DFT results

With r²SCAN, we obtain for Ca2GaRhO5 [Cmc2_1] an electron effective mass of 1.10 electron masses.